Simulation summary

the reaction MoOBr3* → MoBr3* + O* on Mo(110) precovered with 8.0 O per nm², 1.12 nm² cell | optB88-vdW//rev-vdW-DF2 (remark: the same calculation in rev-vdW-DF2 missed its lab check on clean surfaces' barriers; the layer rearranges into a higher form than its reference, and a lower one may exist; the barrier may be far too high, as the top wasn't joined to the reactant; no saddle, as the path falls straight to the products) | energy barrier of the proposed pathway from the adsorbed reactant 0.56 eV